Simulation summary

## Ni$_{3}$Se$_{8}$Ta$_{2}$ [Pbam]
DFT (r2SCAN) results
second-order elastic constant C$_{11}$: 38.4 GPa
second-order elastic constant C$_{12}$: 12.3 GPa
second-order elastic constant C$_{13}$: 10.6 GPa
second-order elastic constant C$_{22}$: 63.1 GPa
second-order elastic constant C$_{23}$: 14.7 GPa
second-order elastic constant C$_{33}$: 154 GPa